{"formula": "a-InGaZnO4 (cooling rate 3 K/ps)", "case": "Zn atom (bonded to 4 O at 1.94 to 2.12 Å), quenched sample no. 1, free of defects", "xc": "HSE06 on r²SCAN geometries", "remark": "such values missed their lab check; a learned potential made the glass", "⁶⁷Zn quadrupole coupling C_Q (eQV_zz/h) [MHz]": 16.2}
{"formula": "thermal ALD of Mo on Mo(321) from Mo((CH3)3CN)2(N(CH3)2)2, then O3, then H2", "case": "doses: 10 Pa for 2 s then 100 Pa for 10 s then 100 Pa for 10 s, with 5 s purges", "xc": "a mean-field microkinetic model on rev-vdW-DF2 (worse than guessing on published processes)", "remark": "this model missed its lab check; every site acts as a step edge in the model; the model has no sink for the precursor's carbon, so any that stays limits growth; saturation is unsure, as dense layers rebuild the surface; rests on which adsorbates are assumed to crowd each other; the precursor may go on decomposing, so the real window may end far lower; the film may be impure; by-products leave only because the model's crowding weakens their binding", "lowest deposition temperature within the ALD window, scanned from 50 to 400 °C [°C]": 375}
{"formula": "bare Cu(111) surface", "case": "full inhibitor layer of tris(dimethylamino)(methyl)silane (bound by SiMe(NMe2)3 → SiC7H20N3* + ½ H2), grafting density 2.0 molecules/nm², 1.48 nm² simulation cell", "xc": "r²SCAN+rVV10", "remark": "the full layer is unfavourable at 200 °C and 100 Pa; this layer may not form", "diameter of the largest hole left once the weakest-bound molecule is removed [angstrom]": 6.4, "fractional surface coverage by the molecules' van der Waals spheres": 0.94, "largest opening diameter [angstrom]": 1.5, "mean height of the topmost atoms of the molecules above the surface [angstrom]": 7.4}
{"formula": "amorphous oxide with a metal composition of In:Ga:Zn = 5:1:6", "case": "O atom (of those within 4 Å) whose 1s level changes most at interstitial H (charge -1)", "xc": "HSE06 on r²SCAN geometries", "remark": "such values missed their lab check; a learned potential made the glass; some sites include a lasting rearrangement of the glass; most sites probably have a lower form", "unsigned ¹⁷O QCC (C_Q), avg. of 16 sites [MHz]": 3.20, "smallest magnitude of C_Q = e²qQ/h for ¹⁷O among 16 sites [MHz]": 1.14, "maximum magnitude of the ¹⁷O quadrupolar coupling constant C_Q over 16 sites [MHz]": 5.81, "spread (1 s.d.) in the absolute value of the nuclear quadrupole coupling constant C_Q of ¹⁷O among 16 sites [MHz]": 1.36, "¹⁷O NMR quadrupolar coupling magnitude abs(C_Q), averaged over the 3 sites with 2 O–In and 2 O–Zn bonds each [MHz]": 2.82, "¹⁷O NMR quadrupolar coupling magnitude abs(C_Q), averaged over the 3 sites with 1 O–In and 3 O–Zn bonds each [MHz]": 3.11}
{"formula": "zinc blende Si0.5Ge0.5", "case": "vacancy-F pair (V_Ge–F_i), ordered alloy, -1 charge state, total spin 1, near-Cs symmetry", "xc": "HSE06", "N↑ − N↓ summed over all F atoms [electrons]": 0.05, "N↑ − N↓ summed over all Ge atoms [electrons]": 1.31, "N↑ − N↓ summed over all Si atoms [electrons]": 0.63}
{"formula": "6-atom aluminum nucleus on α-cristobalite SiO2(101) bearing 4.9 single (non-geminal) silanols per nm²", "case": "lowest-energy isomer identified, without surface reaction", "xc": "r²SCAN+rVV10", "remark": "this method missed its lab check; may include a change of the surface itself; rests on an intact structure that is metastable against reacting with the surface", "energy gain per atom on clustering of isolated adatoms (positive if clustering is favourable) [eV]": 1.58, "E_(N−1) + E1 − EN (adsorbed clusters and isolated adatom) [eV]": 2.59, "energy per atom above the bulk-metal reference [eV]": 1.44, "binding energy per atom relative to free atoms (positive = bound) [eV]": 2.30, "ΔE of fission into supported clusters of size 4 and 2 [eV]": 3.56, "ΔE of fission into supported clusters of size 3 and 3 [eV]": 3.26}
{"formula": "H at the coincidence interface of Ru(0001) with two sheets of graphene", "case": "substituting on the most compressed Ru site, one solute atom per 0.82 nm², matched at 13:16 surface cells, rotated by 13.9°, graphene strained by -1% and -1%", "xc": "r²SCAN+rVV10", "remark": "not checked against measurements; an idealized interface, with no sites tried inside the graphene; the solute relaxes over 1 Å off that site", "energy of the segregated solute minus that of the solute on an interstitial site in bulk Ru [eV]": 0.76}
{"formula": "amorphous ternary oxide containing gallium and zinc in a mole ratio of 2 to 1", "case": "Zn atom (bonded to 4 O at 1.88 to 2.20 Å), quenched sample no. 2, free of defects", "xc": "HSE06 on r²SCAN geometries", "remark": "such values missed their lab check; a learned potential made the glass", "⁶⁷Zn quadrupole coupling C_Q (eQV_zz/h) [MHz]": 26.2}
{"formula": "Ir (iridium)", "sg": "Fm-3m", "case": "interstitial H diffusion", "xc": "PBEsol on rescaled r²SCAN geometries", "remark": "the same calculation in r2SCAN missed its lab check on activation energies", "3D migration energy barrier Em without zero-point correction [eV]": 0.45, "activation energy for three-dimensional migration including r2SCAN zero-point energy [eV]": 0.57}
{"formula": "bare monoclinic HfO2(-111)", "case": "reaction AlMe3 → AlMe2* + Me* (dissociative adsorption), 1.31 nm² surface cell", "xc": "r²SCAN+rVV10", "remark": "this method missed its lab check on barriers", "E_act (adsorbed reactants → TS) [eV]": 0.55, "relative energy of the TS (separated reactants = 0) [eV]": -1.88, "backward energy barrier [eV]": 0.34}
{"formula": "H–Si(100)(2×1) with one Si–H bond per dimer atom", "case": "surface Si atom (bonded to 3 Si, and to O of the adsorbate; level with the adsorbate-free surface's top heavy atom) beside reacted MeCHO (turned into C2H5O (with H from the slab, on Si)), 0.85 nm⁻² coverage", "xc": "r²SCAN ΔSCF on r²SCAN+rVV10 geometries", "remark": "other products may be lower", "Si 2p3/2 binding energy (referenced to the vacuum level of the adsorbate-free surface, calibrated to one measured line) [eV]": 104.66, "Si 2p3/2 core-level shift with respect to the substrate line [eV]": 0.81, "Si 2p3/2 XPS shift due to initial-state effects, measured from the substrate's own peak [eV]": 0.43, "final-state (screening) contribution to the Si 2p3/2 binding energy shift from the substrate line [eV]": 0.38}
{"formula": "amorphous In-Zn oxide (In:Zn = 1:1)", "case": "Zn atom (bonded to 4 O; 3.26 Å from the defect) at an O vacancy (charge +2; the missing O was bonded to 1 In and 3 Zn; nearest metals Zn at 1.9 Å, In at 2.1 Å, Zn at 2.2 Å, Zn at 3.1 Å and Zn at 3.2 Å)", "xc": "r²SCAN", "remark": "not checked against measurements; a learned potential made the glass; without the cell's charged background, about 0.2 eV higher per unit of positive charge; with the core hole its sign may differ", "initial-state Zn 1s core-level binding energy shift relative to the Zn average in the defect-free film [eV]": -0.43, "Zn 1s BE shift (initial state only, same atom, defective minus pristine) [eV]": 0.08}
{"formula": "gaseous MoO2EtCl", "case": "name: chloro(ethyl)dioxomolybdenum", "xc": "ωB97X-D3(BJ)", "Mo(center)–O(ligand) distance [angstrom]": 1.666, "Mo(center)–C(ligand) distance [angstrom]": 2.088, "molybdenum–chlorine distance [angstrom]": 2.260, "θ(C–Mo–Cl) [degrees]": 109, "narrowest C–Mo–O angle [degrees]": 105, "largest angle subtended at Mo by C and O [degrees]": 106}
{"formula": "a-Si3N4 surface bearing 4.3 NH2 groups and 4.3 NH groups per nm²", "case": "reaction [C2H3O2]* + MoO2Br2 → Br* + [C2H3O2]MoO2Br at a full inhibitor layer of acetic acid (bound by AcOH + NH2* → C2H3O2* + NH3; 4.3 per nm²), less one molecule per cell,, lateral cell area 1.16 nm², under 10 Pa of gas", "xc": "transition-state theory on HSE06-D3(BJ)//r²SCAN+rVV10", "remark": "not checked against measurements; from a constrained structure, not a true saddle; its edge-sharing tetrahedra may be unusually reactive; one patch of a glass that a learned potential made; the slab has a lower form; with estimated vibrations", "log k (base 10, k in s⁻¹) for the surface reaction from the adsorbed state at 400 °C": -3.2}
{"formula": "hydroxylated β-Ga2O3(010) (5.8 terminal and 5.8 bridging OH/nm²) after adsorption of 1.5 HCl/nm²", "case": "surface unit cell of 1.37 nm²", "xc": "r²SCAN+rVV10", "initial mean Bader charge of surface Ga later bonded to 1 added Cl [e]": 2.00, "mean Bader charge of surface Ga bonded to 1 added Cl, after modification [e]": 1.93, "initial mean bond distance to back-bonded O neighbors, intact bonds, for surface Ga that takes up 1 added Cl [angstrom]": 1.939, "mean Ga–O back-bond length after modification, intact back bonds of surface Ga bonded to 1 added Cl [angstrom]": 1.934}
{"formula": "an O vacancy near the interface of amorphous Al2O3 on amorphous In3GaZn2O8", "case": "2.2 Å into the amorphous Al2O3 from interface 1, total charge 0, reaction: the O vacancy + H2 → 2 H on its cations", "xc": "r²SCAN", "remark": "one path at one site in one model; may include a change elsewhere in the stack; only H's modes are counted, with one too many at the saddle; not checked against measurements", "ZPE correction to the forward barrier (H) [eV]": -0.057, "ΔZPE of the forward barrier for D [eV]": -0.041, "ZPE correction to the reverse activation energy (H) [eV]": -0.047, "ΔE_ZPE,rev (D) [eV]": -0.033, "ZPE correction to the reaction energy (H) [eV]": -0.010, "ZPE correction to the reaction energy (D) [eV]": -0.007}